When a (110) slab of V2SiO4 [Pnma, no. 62] (terminated by 2 O over SiO, O, V and 2 V) is calculated with r2SCAN+U, the calculated band gap energy at the crystal face is 0.71 eV.
When the F-vacancy pair (F_O–V_Sc) in bixbyite Sc2O3 is calculated with HSE06 (remark: at or just beyond a band edge in HSE06), the ε(4-/2-) − E_v is 5.96 eV and the E_c − ε(4-/2-) is -0.26 eV.